First-principles data

| compound | symmetry | functional | Co–Si nearest-neighbor distance [angstrom] | Gd–Si nearest-neighbor distance [angstrom] |
|---|---|---|---|---|
| Co3Gd2Si5 | Ibam | r²SCAN | 2.28 | 2.84 |